We ran r2SCAN on the B-O pair (B_Ga–O_As) in GaAs (charge -1, Cs symmetry, atom: the defect's O, with 1 B and 1 Ga as neighbours) and found that its on-site force constant (stiffest axis, with all other atoms held) is 45.6 eV/Å², its on-site force constant (middle axis, with all other atoms held) is 5.45 eV/Å² and its on-site force constant (softest axis, with all other atoms held) is 3.52 eV/Å².

We ran r2SCAN on the C-Mg pair (C_O–Mg_Hf) in HfO2 (Pca2_1, orthorhombic) (charge +2, at a 3-fold site of O, C1 symmetry, atom: the defect's C, with 2 O, 2 Hf and 1 Mg as neighbours) and found that its on-site force constant (stiffest axis, with all other atoms held) is 51.7 eV/Å², its on-site force constant (middle axis, with all other atoms held) is 42.5 eV/Å² and its on-site force constant (softest axis, with all other atoms held) is 12.1 eV/Å².

When Si on La's site next to a vacancy of O in hexagonal La2O3 (P-3m1) (charge +1, at a 4-fold site of O, C1 but nearly Cs symmetry, atom: the defect's Si, with 3 O as neighbours) is calculated with r2SCAN, the on-site force constant (stiffest axis, with all other atoms held) is 25.2 eV/Å², the on-site force constant (middle axis, with all other atoms held) is 20.9 eV/Å² and the on-site force constant (softest axis, with all other atoms held) is 19.4 eV/Å².

When the C-Ga pair (C_Ge–Ga_Ge) in Ge (at the measured lattice, charge -1, C3v symmetry, atom: the defect's C, with 3 Ge and 1 Ga as neighbours) is calculated with r2SCAN, the on-site force constant (stiffest axis, with all other atoms held) is 11.3 eV/Å², the on-site force constant (middle axis, with all other atoms held) is 11.3 eV/Å² and the on-site force constant (softest axis, with all other atoms held) is 11.3 eV/Å².

When the Al-B pair (Al_Si–B_Si) in 3C-SiC (3C polytype, charge -1, Cs symmetry, atom: the defect's B, with 4 C as neighbours) is calculated with r2SCAN, the on-site force constant (stiffest axis, with all other atoms held) is 16.5 eV/Å², the on-site force constant (middle axis, with all other atoms held) is 15.7 eV/Å² and the on-site force constant (softest axis, with all other atoms held) is 6.95 eV/Å².